{"formula": "ScInS₃", "sg": "Cc", "xc": "HSE06+D3(BJ)", "calculated widest band gap in the vicinity of the Fermi level [eV]": 2.604, "calculated electronic gap between occupied and empty levels [eV]": 2.604}